Simulation summary

Q: What does PET-OMat-S (machine-learned potential) give for the (11-20) surface of In4AlN2As3 (R3m) (5.9 Å film)?
A: The specific surface energy is 0.5 J/m2.

Task: estimate the GGA-PBEsol result for a (10$\bar{1}$1) slab of Au$_3$Pd$_3$Mg (P6$_3$/m, #176) (7.6 Å thin film).
Answer: specific surface energy 1.6 J/m2

Q: What does MACE-MPA-0 (machine-learned potential) give for a (110) slab of AlAu$_2$Ti (Fm$\bar{3}$m, #225) (6.8 Å thin film)?
A: The specific surface energy is 1.1 J/m2.

Task: estimate the optPBE-vdW result for a (110) slab of Al$_3$Ni$_2$Mn (P4/mmm, #123) (7.9 Å thin film) (remark: doubtful: it includes the strain energy of another functional's geometry).
Answer: specific surface energy 1.7 J/m2

Q: What does optB86b-vdW give for a (110) slab of Mo$_5$V$_4$ (I4/mmm, #139) (12.9 Å thin film) (remark: doubtful: it includes the strain energy of another functional's geometry)?
A: The specific surface energy is 3.0 J/m2.

Task: estimate the HSE12 result for a (110) slab of GaPtZrLi (F$\bar{4}$3m, #216) (11.1 Å thin film) (remark: doubtful: it includes the strain energy of another functional's geometry).
Answer: specific surface energy 1.9 J/m2

Task: estimate the r2SCAN meta-GGA result for a (100) slab of Mo$_6$WNb$_2$ (C2/m, #12) (6.1 Å thin film).
Answer: specific surface energy 3.3 J/m2

Task: estimate the GGA-PBEsol result for a (001) slab of Pd$_4$LaGe$_2$ (P4$_2$/mnm, #136) (7.9 Å thin film).
Answer: specific surface energy 1.6 J/m2

Q: What does AM05 give for the (100) surface of Au3GaSn (P21/m) (10.9 Å film) (remark: doubtful: it includes the strain energy of another functional's geometry)?
A: The specific surface energy is 0.6 J/m2.

Q: What does r2SCAN meta-GGA give for the (010) surface of Sr3Al2Si2 (Immm) (11.9 Å film)?
A: The specific surface energy is 0.9 J/m2.

Task: estimate the PET-MAD-S 1.6 (machine-learned potential) result for a (100) slab of Zn$_4$CdS$_4$Se (I$\bar{4}$m2, #119) (7.8 Å thin film).
Answer: specific surface energy 0.5 J/m2

Q: What does MACE-MPA-0 (machine-learned potential) give for a (100) slab of Sn$_5$As$_4$P (I4/mmm, #139) (6.0 Å thin film) (remark: doubtful: the cell's symmetry or starting geometry may have kept it from a lower structure)?
A: The specific surface energy is 0.5 J/m2.